Simulation summary

Within r2SCAN, LiSc4Zn3 in I4/mmm is found to have a volumetric mass density of 4.21 g cm⁻³, an E_compound − E_competing phases of 40 meV per atom, an energy of cohesion of 3.04 eV/atom and a DOS at the Fermi level of 0.87 per eV per atom. Hf₂₄CsSb₂₀Te₈ in P6̄m2, No. 187 was studied in r2SCAN, where its net magnetic moment μ equals 0.00 Bohr magnetons per atom. Within r2SCAN+rVV10, MgLi₂Br₄ in Fmmm, No. 69 is found to have a volumetric mass density of 3.70 g cm⁻³, an E_compound − E_competing phases of 18 meV per atom and an energy of cohesion of 3.28 eV/atom. Within r2SCAN, the (101̄0) face of MAX-phase GaTi₂C is found to have a WF of 3.96 eV. ThSbSe in P4/nmm, No. 129 was studied in r2SCAN, where its cell volume per atom equals 26.9 A^3/atom. Hf₂LaNaO₆ in Pmn2₁, No. 31 was studied in r2SCAN, where its ΔHf equals -3.52 eV/atom. The (0001) face of Al₇Y₂NaC₇ in P3̄m1, No. 164 was studied in r2SCAN (remark: may be polar), where its surface energy equals 1.09 J/m2. Within r2SCAN, HfY₇B₁₆ in P6/mmm, No. 191 is found to have a ΔHf of -0.67 eV/atom. TiCs₂GeO₅ in R3, No. 146 was studied in HSE06, where its calculated band gap Eg equals 5.41 eV. Within r2SCAN, the (202̄3) face of Re₂C in P6₃/mmc, No. 194 is found to have a surface energy of 3.95 J/m2. Within r2SCAN+rVV10, FrBO₂ in Pnma, No. 62 is found to have a cell volume per atom of 18.8 A^3/atom. Th5N6H2 in R-3m was studied in r2SCAN, where its modulus of rigidity equals 52 GPa and its Young modulus equals 139 GPa. LaO in P3m1, No. 156 was studied in r2SCAN, where its net magnetic moment μ equals 0.00 Bohr magnetons per atom. A hydrogen interstitial in Mg₁₇Y₉ in Cmmm, No. 65 was studied in r2SCAN, where its change in total cell magnetisation on addition of one hydrogen atom equals -0.83 Bohr magnetons. ZnSiAs₂ in P4̄m2, No. 115 was studied in r2SCAN, where its bulk modulus B0 equals 77 GPa. The (112) face of Os₁₀Ta₃Hf₂Sc₅ in I4/mmm, No. 139 was studied in r2SCAN, where its surface energy equals 3.18 J/m2.